Simulation summary

Crystal, Space group, Case, Functional, Remark, Result
zinc blende indium nitride, -, temp. 300 K, DFT (r2SCAN), -, cubic forces at classical thermal displacements percent of harmonic 17; four phonon percent of heat carrying phonons scattering 9; tunnelling percent of conductivity 1
Rb2LiVCl6, C2/m, -, r²SCAN+U, -, vibrational free energy (50 K) 27 meV/atom; vibrational free energy (100 K) 21 meV/atom; vibrational free energy (200 K) -3 meV/atom; vibrational free energy (298 K) -39 meV/atom; vibrational free energy (600 K) -190 meV/atom; vibrational free energy (1000 K) -449 meV/atom
NaLaMgTeO6, P21/m, holes, HSE06 + spin-orbit coupling, -, Seebeck coefficient at 600 K (doping 1e+18 per cm³) 798 μV/K; Seebeck coefficient at 600 K (doping 1e+19 per cm³) 600 μV/K; Seebeck coefficient at 600 K (doping 1e+20 per cm³) 403 μV/K; Seebeck coefficient at 600 K (doping 1e+21 per cm³) 212 μV/K
Ag2As3, C2/m, -, r²SCAN + spin-orbit coupling, "The undoped crystal's own electrons and holes change the coefficient by 10 μV/K or more up to 10¹⁹ per cm³ at 600 K and up to 10²⁰ at 900 K, and the second set's often at heavier doping and lower temperature too. Those values, of which some even have their sign reversed, hang on the gap, and on giving electrons and holes the same relaxation time. r2SCAN usually makes a gap too narrow. HSE06 gives these bands a gap of 0.75 eV", "undoped Seebeck coefficient (third, 300 K) 146 μV/K; undoped Seebeck coefficient (third, 600 K) 46 μV/K; undoped Seebeck coefficient (third, 900 K) -17 μV/K"
ZnGa2Te3Se, P1, -, HSE06 + spin-orbit coupling, -, undoped conductivity over relaxation time (900 K) 0.00022 ×10¹⁸ per Ω m s
ilmenite-type zinc metastannate, -, -, DFT (r2SCAN), -, nearest neighbours (Zn–O) 2.03 Å; nearest neighbours (Sn–O) 2.04 Å
Gd4Zr3O12, P1, temp. 300 K, DFT (r2SCAN), -, cubic forces at classical thermal displacements percent of harmonic 14; four phonon percent of heat carrying phonons scattering 12; tunnelling percent of conductivity 24
HgZnS2, Pmn21, -, DFT (r2SCAN), -, largest shear thickness coupling k2 3.5 %; largest clamped film e31f 0.51 C/m²; largest harvesting figure 2.0 GPa